{"formula": "FeMnSi (10-10) surface", "sg": "P-62m", "case": "d_slab = 16.4 Å", "xc": "r²SCAN", "magnetic moment per atom [μB per atom]": 1.73}
{"formula": "Ga₂HgSe₂", "sg": "C2/m", "xc": "DFT-LDA", "remark": "doubtful: it includes the strain energy of another functional's geometry", "formation energy [eV atom⁻¹]": -0.35}